Calculated properties

[DFT (r2SCAN)] monoclinic Sn3AgSr3 (space group C2/m): N_4d(EF) of Sr in states/(eV·Sr atom) = 0.22, N_4d(EF) of Ag in states/(eV·Ag atom) = 0.053, N_5s(EF) of Sn in states/(eV·Sn atom) = 0.010, N_5p(EF) of Sn in states/(eV·Sn atom) = 0.33
[r2SCAN+rVV10] cubic Rb3SbS3 (space group P213): ⟨q_Bader⟩(Rb) = 0.81 e, ⟨q_Bader⟩(Sb) = 1.03 e, ⟨q_Bader⟩(S) = -1.15 e
[DFT (r2SCAN)] YCo3Si2 (space group Imma): n(Y 4d) per atom summed over filled states = 2.2, occupied Y 4d band center relative to the Fermi level = -2.62 eV, n(Co 3d) per atom summed over filled states = 8.0, occupied Co 3d band center relative to the Fermi level = -1.77 eV, n(Si 3p) per atom summed over filled states = 2.9, occupied Si 3p band center relative to the Fermi level = -4.14 eV
[DFT (r2SCAN)] chekhovichite (Bi2Te4O11): n(Bi 6s) per atom summed over filled states = 1.8, Bi 6s-band center vs. VBM (occupied states) = -8.14 eV, n(Bi 6p) per atom summed over filled states = 1.3, Bi 6p-band center vs. VBM (occupied states) = -3.90 eV, n(Te 5s) per atom summed over filled states = 1.4, Te 5s-band center vs. VBM (occupied states) = -8.10 eV
[hybrid DFT (HSE06)] trigonal PuScAcO6 (space group P-31c): calculated energy band gap = 2.61 eV
[r2SCAN+SOC] orthorhombic Pt2Rh3Mn3 (space group Cmmm): MAE per unit volume = 5.20 MJ/m³, anisotropy energy E_ani = 1.2 meV per magnetic atom
[hybrid DFT (HSE06)] Ag2AlAsS4 (space group P1): calculated energy band gap = 2.35 eV
[r2SCAN+rVV10] BaCuBi (space group P63/mmc): N(EF) including spin-orbit coupling = 0.08 per eV per atom